DFT results

## a Ga dangling bond (backed by three As) with Ge in place of the Ga near the interface of Al2O3 on In0.5Ga0.5As(110), 0.8 Å into the In0.5Ga0.5As from interface 2, the lower (110) face of In0.5Ga0.5As against Al2O3
TASK results
remark: one site in one model; shallow levels aren't counted
lowest-energy charge state with the Fermi level at the In₀.₅Ga₀.₅As valence band edge: 1 e
lowest-energy charge state with the Fermi level at the In₀.₅Ga₀.₅As CBM: 0.00 e